When RaCd2P2 (P-3m1) is calculated with PET-MAD-S 1.6 (machine-learned potential), the lowest zone-center optical phonon frequency (negative if imaginary) is 53.40 cm-1.

When Ag2HgGeSe4 (Pmn21) (same cell size and shape as Ag2HgSnSe4) is calculated with HSE06, the calculated direct band gap is 0.520 eV.

When CsLaTi2O6 (P4/mmm) is calculated with r²SCAN, the mean atomic volume is 13 A^3/atom.

We ran r2SCAN+D3(BJ) on HfPt2SSe5 (P3m1) and found that its a is 3.694 Å, its lattice constant c is 16.84 Å, its density is 8.310 g/cm^3 and its mean distance to the closest neighbouring atom is 2.537 Å.

We ran HSE06 on WAs (Cmcm) and found that its calculated E_gap is 0.0 eV.

We ran r²SCAN on manganese(II) oxide (P63mc) and found that its total magnetic moment per atom is 2.5 μB per atom.

We ran LAK on Sc5RuAu4 (P4/mmm) and found that its density of states within about 0.2 eV of the Fermi energy is 0.615 states/eV per atom.

When ZrAu4 (I4/m) (biaxially strained by +2% in the (001) plane) is calculated with HSEsol+SOC, the density of states within about 0.2 eV of the Fermi energy is 0.168 states/eV per atom, the E(ε) − E(0) is 2.907 meV/atom and the mean in-plane stress (negative in compression) is 1.263 GPa.

We ran PET-OMAD-S (machine-learned potential) on Cs3NaTe4 (Immm) (-0.8% uniaxial strain along [001]) and found that its mean atomic volume is 46 A^3/atom.

We ran rev-vdW-DF2 on Ba2IrO4 (I4/mmm) (biaxially strained by +1% in the (001) plane) and found that its mean atomic volume is 16 A^3/atom.

When 51R-silicon carbide (under uniaxial strain of +3.6% in the [0001] direction) is calculated with PBEsol (remark: doubtful), the electron effective mass is 0.50 mₑ. As measured, unstrained SiC (phase not stated) has an electron mass of 0.6 m_e (mean value).

When SrLa2Ni3Ag3 (P-62m) is calculated with r²SCAN, the calculated E_gap is 0.0 eV.

When In3AsS3 (Cm) (under biaxial strain of -2.25% in the (010) plane, other dimensions fixed) is calculated with HSE06, the calculated direct band gap is 1.490 eV, the E(ε) − E(0) is 6.902 meV/atom and the mean in-plane stress (negative in compression) is -1.753 GPa.

We ran r²SCAN on MnRu3 (Pmmn) and found that its mean atomic volume is 13 A^3/atom.

We ran MACE-MPA-0 (machine-learned potential) on Co9CuSn2 (P-3m1) and found that its GH is 31.11 GPa, its VRH-averaged elastic modulus E is 88.27 GPa, its c11 is 278.8 GPa, its c12 is 142.4 GPa, its c13 is 126.6 GPa and its c33 is 283.4 GPa.

We ran r²SCAN on Hf2ZrPbO8 (P-42m) and found that its mh* (harmonic average over directions) is 1.653 mₑ and its median optical transition energy E_med is 8.318 eV.